[DFT-r2SCAN] YbCo5P3 (Pnma): electrons per atom (filled shells, Yb 5d) = 2.5, electrons per atom (filled shells, Yb 4f) = 13.6, band centre from the Fermi level (filled shells, Yb 4f) = -0.73 eV, electrons per atom (filled shells, Co 3d) = 7.9, band centre from the Fermi level (filled shells, Co 3d) = -2.23 eV, electrons per atom (filled shells, P 3p) = 3.7
[DFT-r2SCAN] Y2Co (No. 62): electrons per atom (filled shells, Y 4d) = 2.2, band centre from the Fermi level (filled shells, Y 4d) = -1.36 eV, electrons per atom (filled shells, Co 3d) = 7.9, band centre from the Fermi level (filled shells, Co 3d) = -1.45 eV
[DFT-r2SCAN] Ca2OsO6 (P42/mnm): electrons per atom (filled shells, Os 5d) = 4.6, band centre from the valence band top (filled shells, Os 5d) = -5.78 eV, electrons per atom (filled shells, O 2p) = 4.9, band centre from the valence band top (filled shells, O 2p) = -2.33 eV
[r2SCAN+rVV10] SrAgTeI (No. 166): electrons per atom (filled shells, Ag 4d) = 9.9, band centre from the valence band top (filled shells, Ag 4d) = -3.69 eV, electrons per atom (filled shells, Te 5s) = 1.8, band centre from the valence band top (filled shells, Te 5s) = -10.81 eV, electrons per atom (filled shells, Te 5p) = 5.1, band centre from the valence band top (filled shells, Te 5p) = -2.22 eV
[DFT-r2SCAN] Sc6MoO12 (No. 148): electrons per atom (filled shells, Sc 3d) = 1.2, band centre from the valence band top (filled shells, Sc 3d) = -2.38 eV, electrons per atom (filled shells, Mo 4d) = 3.3, band centre from the valence band top (filled shells, Mo 4d) = -4.34 eV, electrons per atom (filled shells, O 2p) = 4.9, band centre from the valence band top (filled shells, O 2p) = -1.96 eV
[DFT-r2SCAN] BaIr2Si9 (No. 15): electrons per atom (filled shells, Ba 5p) = 5.9, band centre from the valence band top (filled shells, Ba 5p) = -13.93 eV, electrons per atom (filled shells, Ir 5d) = 8.1, band centre from the valence band top (filled shells, Ir 5d) = -3.81 eV, electrons per atom (filled shells, Si 3p) = 2.8, band centre from the valence band top (filled shells, Si 3p) = -4.23 eV
[r2SCAN+U] CuNi2Ti3(PO4)6 (No. 1): electrons per atom (filled shells, Cu 3d) = 9.1, band centre from the valence band top (filled shells, Cu 3d) = -3.17 eV, electrons per atom (filled shells, Ni 3d) = 8.2, band centre from the valence band top (filled shells, Ni 3d) = -3.51 eV, electrons per atom (filled shells, Ti 3d) = 1.9, band centre from the valence band top (filled shells, Ti 3d) = -4.79 eV
[DFT-r2SCAN] Ba4Sb6O19 (I23): electrons per atom (filled shells, O 2p) = 5.1, band centre from the valence band top (filled shells, O 2p) = -2.99 eV
[DFT-r2SCAN] Mn5GeSi2 (No. 38): electrons per atom (filled shells, Si 3p) = 3.2, band centre from the Fermi level (filled shells, Si 3p) = -4.24 eV
[r2SCAN+rVV10] Cs3CaHg2Cl9 (No. 164): electrons per atom (filled shells, Cs 5p) = 6.0, band centre from the valence band top (filled shells, Cs 5p) = -6.34 eV, electrons per atom (filled shells, Hg 5d) = 10, band centre from the valence band top (filled shells, Hg 5d) = -5.32 eV, electrons per atom (filled shells, Cl 3p) = 5.7, band centre from the valence band top (filled shells, Cl 3p) = -1.49 eV
[DFT-r2SCAN] K2Cu2TiS4 (No. 132): electrons per atom (filled shells, S 3p) = 4.9, band centre from the valence band top (filled shells, S 3p) = -3.04 eV
[DFT-r2SCAN] Sn(SO4)2 (P21/c): electrons per atom (filled shells, O 2p) = 4.9, band centre from the valence band top (filled shells, O 2p) = -2.85 eV
[DFT-r2SCAN] Cr2Ni3Rh4 (C2/m): electrons per atom (filled shells, Cr 3d) = 4.9, band centre from the Fermi level (filled shells, Cr 3d) = -2.41 eV, electrons per atom (filled shells, Ni 3d) = 8.7, band centre from the Fermi level (filled shells, Ni 3d) = -2.19 eV, electrons per atom (filled shells, Rh 4d) = 8.3, band centre from the Fermi level (filled shells, Rh 4d) = -3.13 eV
[DFT-r2SCAN] Sr2MgGa (No. 225): electrons per atom (filled shells, Ga 4s) = 1.7, band centre from the Fermi level (filled shells, Ga 4s) = -5.54 eV, electrons per atom (filled shells, Ga 4p) = 3.4, band centre from the Fermi level (filled shells, Ga 4p) = -0.94 eV
[r2SCAN+rVV10] Rb2Y2UTe6 (No. 12): electrons per atom (filled shells, Rb 4p) = 6.0, band centre from the valence band top (filled shells, Rb 4p) = -11.24 eV, electrons per atom (filled shells, Y 4d) = 1.8, electrons per atom (filled shells, U 6d) = 2.4, electrons per atom (filled shells, U 5f) = 2.9, band centre from the valence band top (filled shells, U 5f) = -0.48 eV
[DFT-r2SCAN] xenotime TbPO4: electrons per atom (filled shells, Tb 5d) = 1.2, band centre from the valence band top (filled shells, Tb 5d) = -3.36 eV, electrons per atom (filled shells, P 3p) = 1.0, band centre from the valence band top (filled shells, P 3p) = -5.01 eV, electrons per atom (filled shells, O 2p) = 5.0, band centre from the valence band top (filled shells, O 2p) = -2.57 eV
[r2SCAN+U] NiPtTeO6 (No. 102): electrons per atom (filled shells, Te 5p) = 1.3, band centre from the valence band top (filled shells, Te 5p) = -6.60 eV, electrons per atom (filled shells, O 2p) = 5.0, band centre from the valence band top (filled shells, O 2p) = -3.89 eV
[DFT-r2SCAN] ZnBe3O4 (I-42m): electrons per atom (filled shells, Zn 3d) = 9.9, band centre from the valence band top (filled shells, Zn 3d) = -4.06 eV, electrons per atom (filled shells, O 2p) = 5.1, band centre from the valence band top (filled shells, O 2p) = -2.89 eV
[DFT-r2SCAN] Na3LiZnTeO6 (No. 5): electrons per atom (filled shells, O 2p) = 5.2, band centre from the valence band top (filled shells, O 2p) = -2.14 eV
[DFT-r2SCAN] GaCmO3 (No. 62): electrons per atom (filled shells, Ga 4s) = 0.5, band centre from the valence band top (filled shells, Ga 4s) = -6.39 eV, electrons per atom (filled shells, Ga 4p) = 0.7, band centre from the valence band top (filled shells, Ga 4p) = -4.14 eV, electrons per atom (filled shells, Cm 6d) = 1.1, band centre from the valence band top (filled shells, Cm 6d) = -3.10 eV
[r2SCAN+rVV10] Rb2Hg2PdCl8 (C2/m): electrons per atom (filled shells, Rb 4p) = 6.0, band centre from the valence band top (filled shells, Rb 4p) = -9.29 eV, electrons per atom (filled shells, Hg 5d) = 9.9, band centre from the valence band top (filled shells, Hg 5d) = -6.22 eV, electrons per atom (filled shells, Pd 4d) = 8.8, band centre from the valence band top (filled shells, Pd 4d) = -1.42 eV
[r2SCAN+rVV10] C20H18OS (P21): electrons per atom (filled shells, S 3p) = 3.7, band centre from the valence band top (filled shells, S 3p) = -3.44 eV
[r2SCAN+rVV10] C17H13ClFNO3 (No. 2): electrons per atom (filled shells, N 2p) = 3.5, band centre from the valence band top (filled shells, N 2p) = -6.38 eV, electrons per atom (filled shells, Cl 3p) = 5.1, band centre from the valence band top (filled shells, Cl 3p) = -3.44 eV, electrons per atom (filled shells, F 2p) = 5.2, band centre from the valence band top (filled shells, F 2p) = -6.18 eV
[DFT-r2SCAN] Y3Ga4Al4 (No. 71): electrons per atom (filled shells, Y 4d) = 2.2, band centre from the Fermi level (filled shells, Y 4d) = -2.26 eV, electrons per atom (filled shells, Ga 4s) = 1.0, band centre from the Fermi level (filled shells, Ga 4s) = -7.18 eV, electrons per atom (filled shells, Ga 4p) = 2.4, band centre from the Fermi level (filled shells, Ga 4p) = -3.18 eV